DFT-PBEsol run on TaSiGe2 (R3m) finished: ΔHf = 0.63 eV atom⁻¹
DFT-PBE run on AuZn (Fd-3m), on the lattice of LiZn finished: electronic density of states near the Fermi level (within about 0.2 eV) = 0.231 states/eV per atom, mean Fermi velocity ⟨vF⟩ = 14.59 10⁵ m/s
DFT-PBE run on ordered In0.25Ga0.75N (P3m1) finished: second-order elastic constant C33 = 322.8 GPa, second-order elastic constant C44 = 69.60 GPa, polycrystalline Poisson's ratio ν (Hill average) = 0.270, Vickers hardness HV from an empirical formula = 12.64 GPa, polycrystalline P-wave velocity = 6.564 km s⁻¹, isotropic aggregate VS = 3.685 km s⁻¹
DFT-PBE run on Mg3CrAl9Si5 (P-62m) finished: maximum site-projected spin moment = 0.560 Bohr magnetons